Computed values

## V<sub>3</sub>W<sub>5</sub> (space group P4/mmm, No. 123), (1 1 0) slab, thickness t = 4.4 Å
PBEsol results
electronic density of states near the Fermi level (within about 0.2 eV): 1.406 states/eV per atom

## Y<sub>5</sub>CuGa<sub>4</sub> (space group P4/mmm, No. 123), (1 0 1) slab, thickness t = 13.7 Å
r2SCAN results
electronic density of states near the Fermi level (within about 0.2 eV): 0.597 states/eV per atom

## Y<sub>2</sub>NiZn (space group P4/mmm, No. 123), (1 1 0) slab, thickness t = 12.1 Å
PBEsol results
electronic density of states near the Fermi level (within about 0.2 eV): 0.717 states/eV per atom

## Ti4NbGa3 (space group I4/mmm), (100) surface, 4.4 Å film
r2SCAN results
electronic density of states near the Fermi level (within about 0.2 eV): 1.039 states/eV per atom

## ScCuB (space group Cmcm, No. 63), (1 0 0) slab, thickness t = 3.4 Å
r²SCAN+D3(BJ)-ATM results
electronic density of states near the Fermi level (within about 0.2 eV): 0.975 states/eV per atom

## Ti<sub>3</sub>TaSn<sub>2</sub> (space group P-3m1, No. 164), (10-10) slab, thickness t = 16.1 Å
HSE06 results
electronic density of states near the Fermi level (within about 0.2 eV): 0.536 states/eV per atom

## Y<sub>6</sub>GaAs<sub>2</sub>, (10-10) slab, around 14 Å in thickness, indices relative to the ordered structure's axes
HSE06 results
electronic density of states near the Fermi level (within about 0.2 eV): 0.690 states/eV per atom

## Sc<sub>2</sub>ZrN<sub>3</sub> (space group Immm, No. 71), (0 0 1) slab, thickness t = 9.5 Å
r²SCAN+D3(BJ) results
electronic density of states near the Fermi level (within about 0.2 eV): 0.307 states/eV per atom

## Nb<sub>6</sub>VPd (space group I4/mmm, No. 139), (1 0 0) slab, thickness t = 4.6 Å
SG4 results
remark: doubtful
electronic density of states near the Fermi level (within about 0.2 eV): 1.370 states/eV per atom

## IrAl<sub>3</sub> (space group Pnma, No. 62), (1 0 0) slab, thickness t = 10.6 Å
LDA results
electronic density of states near the Fermi level (within about 0.2 eV): 0.467 states/eV per atom

## Sc2As (space group P4/nmm), (001) surface, 22.3 Å film
HSE06 results
electronic density of states near the Fermi level (within about 0.2 eV): 0.701 states/eV per atom

## Ti3Rh2Pd (space group P4/mmm), (101) surface, 11.2 Å film
HSE06 results
electronic density of states near the Fermi level (within about 0.2 eV): 0.486 states/eV per atom

## Fe<sub>5</sub>Si (space group Cmmm, No. 65), (0 1 0) slab, thickness t = 17.7 Å
r2SCAN results
electronic density of states near the Fermi level (within about 0.2 eV): 0.688 states/eV per atom
spin polarization ratio near the Fermi energy: -48.48 %
largest atomic spin magnetic moment: 2.955 μ_B

## MgNbCo<sub>2</sub>, (110) slab, t ≈ 9 Å, outermost Co atoms replaced with Ni
r2SCAN results
electronic density of states near the Fermi level (within about 0.2 eV): 0.516 states/eV per atom
spin polarization ratio near the Fermi energy: 20.16 %
largest atomic spin magnetic moment: 1.094 μ_B

## ordered Ta<sub>0.5</sub>Nb<sub>0.5</sub>W<sub>2</sub> (space group P-3m1, No. 164)
PBEsol results
electronic density of states near the Fermi level (within about 0.2 eV): 0.426 states/eV per atom

## La<sub>2</sub>RhPdGe<sub>4</sub> (space group Amm2, No. 38)
optB88-vdW results
electronic density of states near the Fermi level (within about 0.2 eV): 0.486 states/eV per atom